Simulation summary

Hf2W2N5(010) slab (C2/m), 6.4 Å slab by GGA-PBEsol => density of states within about 0.2 eV of the Fermi level 0.344 states/eV per atom
Ir2Pd(100) slab (I4/mmm), 5.5 Å slab by GGA-PBE => density of states within about 0.2 eV of the Fermi level 1.888 states/eV per atom